Computed values

Ir3Sr (space group R-3m) / DFT (r2SCAN) / crystal density 14.8 g/cc
CsAuSe (space group Cmcm) / r2SCAN+rVV10 / crystal density 6.49 g/cc
RuAg3O3F3 (space group R3) / DFT (r2SCAN) / crystal density 6.59 g/cc
Mn2AsO6 (space group P321) / r2SCAN+U / crystal density 5.38 g/cc
CaRhZn2 (space group Cmcm) / DFT (r2SCAN) (remark: elastically unstable) / crystal density 6.05 g/cc
InPtBiO6 (space group P4_2nm) / DFT (r2SCAN) / crystal density 9.06 g/cc
TaCrO5 (space group Pnma) / r2SCAN+U / crystal density 4.57 g/cc
Cu2LaSb2 (space group Cmcm) / DFT (r2SCAN) / crystal density 7.54 g/cc
MoCrSr2O6 (space group P2_1/c) / r2SCAN+U / crystal density 5.77 g/cc
SrSnVO5 (space group C2/c) / r2SCAN+U (remark: elastically unstable) / crystal density 5.08 g/cc
Ir2RhRuLa8 (space group P2/m) / DFT (r2SCAN) / crystal density 7.12 g/cc
HgZnO2 (space group Pna21) / DFT (r2SCAN) / crystal density 7.80 g/cc
Fe2ZnAsO4 (space group C2/c) / r2SCAN+U / crystal density 5.77 g/cc
ordered Ba0.75Sr0.25TiO3 (space group I4mm) / DFT (r2SCAN) / crystal density 5.77 g/cc
SrNi4Si6 (space group I-42m) / DFT (r2SCAN) / crystal density 5.11 g/cc
C10H10AgBF4N4S (space group P2_12_12) / r2SCAN+rVV10 / crystal density 2.15 g/cc
Zr2MgF10 (space group C2/c) / DFT (r2SCAN) / crystal density 3.82 g/cc
Pd2Rh3La (space group P6/mmm) / DFT (r2SCAN) / crystal density 10.3 g/cc
La6IrSn2 (space group P-62m) / DFT (r2SCAN) / crystal density 7.33 g/cc
Co2MnV (space group P4/mmm) / DFT (r2SCAN) (remark: elastically unstable) / crystal density 7.83 g/cc
LaMgInTe3 (space group Cmcm) / r2SCAN+rVV10 (remark: elastically unstable) / crystal density 5.26 g/cc
BaCaZrSnO6 (space group F-43m) / DFT (r2SCAN) / crystal density 5.75 g/cc
AuPd4Sr2Sb3 (space group P-4m2) / DFT (r2SCAN) / crystal density 8.46 g/cc
Y2CaF8 (space group Fmm2) / DFT (r2SCAN) (remark: elastically unstable) / crystal density 3.84 g/cc